Simulation summary

* the gas-phase reaction Ta(allyl)Cl4 → TaCl4 + allyl: CCSD(T)//PBE0-D3(BJ) (remark: not checked against measurements; the program warned about an electronic state) bond strength as the dissociation enthalpy at T = 298 K 187.7 kJ mol⁻¹
* gas-phase reaction SiMeCl3 → SiMeCl2 + Cl: PBE0-D3(BJ) bond strength as the dissociation enthalpy at T = 298 K 456.6 kJ mol⁻¹, ΔS(298 K, 1 bar) for the reaction 150 J/(mol K)
* gas-phase reaction ZnMe(tBu) → ZnMe + tBu: r2SCAN-D4//PBE0-D3(BJ) (remark: the same calculation in ωB97M-V missed its lab check) bond strength as the dissociation enthalpy at T = 298 K 222.5 kJ mol⁻¹
* gas-phase reaction PMe2Cl → PMe2 + Cl: ωB97M-V//PBE0-D3(BJ) bond strength as the dissociation enthalpy at T = 298 K 361.8 kJ mol⁻¹, Gibbs free energy of reaction at 298 K and 1 bar 322 kJ mol⁻¹, Gibbs free energy of reaction at 500 K and 1 bar 294 kJ mol⁻¹, Gibbs free energy of reaction at 700 K and 1 bar 267 kJ mol⁻¹